First-principles data

compound & case & theory & distance of the struck atom from its site (at 767.86 fs) [Å] \\
\hline
molybdenum disulphide (MoS$_2$) & recoil event initiated on the molybdenum sublattice, 2H polytype, bonded to 6 S, 150-atom cell at 0 K, at r2SCAN+rVV10's lattice, kicked along [-1 0.52 0.48 0.11], 36° from pointing at a bonded neighbour, on a line that passes 0.9 Å from the Mo atom 3.0 Å ahead, one trajectory after a recoil of 32.6 eV & r2SCAN molecular dynamics & 3.21 \\